DFT results

With DFT-HSE06, we obtain for orthorhombic ScTaN2O (#69) an average volume per atom of 12 A^3/atom.

With DFT-r2SCAN, we obtain for tetragonal AgIn5 (#140) (2 GPa) a calculated band-gap energy of 0.0 eV.

With LAK, we obtain for tetragonal PtPd2Tl (#123) an average volume per atom of 18 A^3/atom.

With DFT-r2SCAN, we obtain for hexagonal Mo4HfSiN2 (#187) a bulk modulus B of 204 GPa.

With DD-r2SCANH, we obtain for orthorhombic ordered Al0.625Ga0.375N (#21) (uniaxial strain ε = +0.75% along [100]) a calculated band-gap energy of 4.3 eV.

Calculations on tetragonal Pt2Ag3 (#139) with optB88-vdW yield a N(E) within ~0.2 eV of EF of 0.485 states/eV per atom.

With DFT-HSE06, we obtain for rhombohedral KRhSe2 (#166) (uniaxial strain ε = -2% along [0001]) a calculated band-gap energy of 1.8 eV.

With DFT-r2SCAN, we obtain for monoclinic Cd8SeS3Te4 (#5) an average volume per atom of 30 A^3/atom.

With DFT-r2SCAN, we obtain for WBO4 (I-4) a N(E) within ~0.2 eV of EF of 0.689 states/eV per atom.

Calculations on Sc2Sb (P4/nmm) with HSE03 yield a calculated band-gap energy of 0.0 eV.

Calculations on Zr2GeSiO8 (I-4) with DFT-PBEsol (remark: doubtful) yield a directional harmonic mean hole mass ⟨1/mh*⟩⁻¹ of 1.489 m₀.

With DFT-PBEsol, we obtain for orthorhombic MnFe (#65) (biaxially strained by -2.4% in the (010) plane) (remark: doubtful) a N(E) within ~0.2 eV of EF of 1.025 states/eV per atom, a maximum local spin moment of 1.300 Bohr magnetons, an E_strained − E_unstrained of 13.55 meV per atom and a ⟨σ∥⟩ (tension positive) of -9.041 GPa.

With HSE06+D3, we obtain for orthorhombic chlorine (Cl) (#64) (under uniaxial strain of +2.25% in the [100] direction, other dimensions fixed) a CBM effective mass of 4.39 m₀.

With MS-PBEl, we obtain for orthorhombic Hf2TaC2N (#44) a N(E) within ~0.2 eV of EF of 0.262 states/eV per atom.

With optB88-vdW, we obtain for tetragonal Ca2PdGa3Al4 (#115) a N(E) within ~0.2 eV of EF of 0.329 states/eV per atom.

With PBE0@PBE, we obtain for cubic rubidium fluorosilicate (Rb2SiF6) (#225) a calculated direct band gap of 10.37 eV.